{"compound": "NiFe intermetallic", "space_group": "Cccm", "system": "(001) slab, 3.7 Å thick film", "method": "RPBE", "total magnetic moment per atom [μB/atom]": 1.82}
{"compound": "TiHfCN", "space_group": "R3m", "system": "(11-20) slab, 7.9 Å thick film", "method": "MACE-MPA-0 (machine-learned potential)", "specific surface energy [J/m²]": 2.96}
{"compound": "CdCl2", "space_group": "Pnnm", "system": "(001) surface, 3.9 Å film", "method": "DFT-PBEsol", "conduction band minimum below the vacuum level [eV]": 4.40}
{"compound": "Te7Se5", "space_group": "P1", "method": "PBE+D3(BJ)", "remark": "doubtful", "Voigt–Reuss–Hill shear modulus [GPa]": 20.12, "aggregate Young's modulus Y (VRH) [GPa]": 50.30, "Poisson's ratio ν_H in the Hill approximation": 0.250, "longitudinal sound speed in the polycrystalline material [km/s]": 3.125, "transverse acoustic velocity v_T in polycrystalline form [km/s]": 1.804, "Debye characteristic temperature from elastic data [K]": 194.5}
{"compound": "tantalum tungsten molybdenum phosphide (TaWMoP3)", "space_group": "P3m1", "system": "As_P center (next to 3 Ta and 3 W), 1/12 substitution", "method": "DFT-r2SCAN", "a-axis length [Å]": 3.265, "lattice parameter c [Å]": 9.745, "avg. dopant–NN distance (6 neighbors) [Å]": 2.555, "relative change in volume per atom [%]": 0.920}
{"compound": "FeCu intermetallic", "space_group": "P4/mmm", "system": "(110) slab, 7.0 Å thick film", "method": "DFT-PBEsol", "mean distance to the closest neighbouring atom [Å]": 2.420, "slab thickness between the outermost nuclei [Å]": 5.193, "minimum nearest-neighbour distance [Å]": 2.388}
{"compound": "cadmium zinc oxide (CdZn2O3)", "space_group": "Imm2", "system": "(010) slab, 10.0 Å thick film", "method": "DFT-PBEsol", "specific surface energy [J/m²]": 0.97}
{"compound": "hafnium zirconium oxide (HfZrO4)", "space_group": "P21/m", "system": "(010) slab, 7.1 Å thick film", "method": "DFT-PBE", "ionization energy [eV]": 5.78}
{"compound": "rutile HfO2", "system": "(001) slab, 6.4 Å thick film", "method": "DFT-PBE", "conduction band minimum below the vacuum level [eV]": 2.26, "expt.": "HfO2 (phase not stated): electron affinity 2.5 eV"}
{"compound": "wurtzite AlP", "space_group": "P63mc", "system": "(10-10) surface, 16.7 Å film", "method": "DFT-PBEsol", "ionization energy [eV]": 5.69}
{"compound": "NbW4 intermetallic", "space_group": "R-3m", "method": "DFT-PBE", "a-axis length [Å]": 4.531, "lattice parameter c [Å]": 13.88, "crystallographic density D_x [g/cm^3]": 16.72, "mean distance to the closest neighbouring atom [Å]": 2.764, "minimum nearest-neighbour distance [Å]": 2.755}
{"compound": "tantalum tungsten molybdenum phosphide (TaWMo3P5)", "space_group": "P3m1", "method": "DFT (LDA)", "a-axis length [Å]": 3.205, "lattice parameter c [Å]": 15.95}
{"compound": "TiIr2Al intermetallic", "space_group": "P4/mmm", "system": "O_i (q = 0) center, 32-atom simulation cell", "method": "DFT-r2SCAN", "maximum host-atom displacement [Å]": 0.350}
{"compound": "lithium barium gallium fluoride (LiBaGaF6)", "space_group": "P312", "system": "Va_F (q = 0) center, 27-atom simulation cell", "method": "RPBE", "calculated largest gap near E_F [eV]": 3.701, "calculated E_gap (HOMO-LUMO) [eV]": 0.673}
{"compound": "In2SeS", "space_group": "P-3m1", "system": "2D form, number of layers: 2", "method": "HSE06@PBE", "calculated minimum vertical band gap [eV]": 1.946}
{"compound": "ZrSeTe", "space_group": "P3m1", "system": "sheet, 3 layers", "method": "BLYP", "remark": "doubtful", "work function [eV]": 4.62}